Simulation summary

•N≡Ga2Al dangling bond with an added F, near the interface of Si3N4 on polar-face Al0.25Ga0.75N, depth 1.1 Å in the Al0.25Ga0.75N, N-polar (000-1) face against Si3N4, interface 2 | HSE06 (remark: one site in one model; the site was built around H, so may be tight; a lower structure may be missing; the passivant doesn't stay bonded at the defect; the defect moves or rebonds away from this site; not checked against measurements) | E_bind(F) w.r.t. F_i 6.0 Å into Al0.25Ga0.75N, positive if bound, EF at CBM(Al0.25Ga0.75N): 0.85 eV